Crystal, Space group, Theory, D_calc [g cm⁻³], Density of states at the Fermi level [per eV per atom]
TaTeSe, P63mc, r2SCAN+D4, 8.49, 0.428